r2SCAN run on Ni2Ti6N (space group C2/m) finished: shortest interatomic distance d_min = 2.065 Å